| compound | space group | case | functional | remark | ΔE vs. ferromagnetic start [meV per Cr atom] |
|---|---|---|---|---|---|
| tetragonal LaCrCl2F4 | I4/mmm, No. 139 | non-spin-polarized | BLYP | - | 2012 |
| tetragonal LaCrO4 | I41/a, No. 88 | non-spin-polarized | vdW-DF-cx | doubtful: it includes the strain energy of another functional's geometry | 157.9 |
| tetragonal CrHfF6 | I4/mmm, No. 139 | non-spin-polarized | PBEsol+U | doubtful: it includes the strain energy of another functional's geometry | 4413 |
| CrIBr2 | C2 | no spin | rVV10 | - | 1346 |